Simulation summary

| Formula | System | Theory | Remark | ¹⁷O quadrupolar coupling constant C_Q [MHz] | Asymmetry parameter of the nuclear quadrupole interaction |
|---|---|---|---|---|---|
| amorphous InGaZnO4 (cooled at 3 K/ps) | O atom (bonded to 1 In, 1 Ga and 1 Zn; to 1 In, 2 Ga and 1 Zn without the defect; 2.71 Å from the defect) at interstitial H (charge -1; as a hydroxyl; nearest metals Ga at 2.4 Å, Ga at 2.5 Å, Zn at 2.5 Å, Ga at 2.6 Å and In at 2.7 Å) | r2SCAN | such values missed their lab check; a learned potential made the glass; metals trap two of the electrons, and in HSE06 such forms are almost never as stable as charge +1; includes a lasting rearrangement of the glass | 4.61 | 0.38 |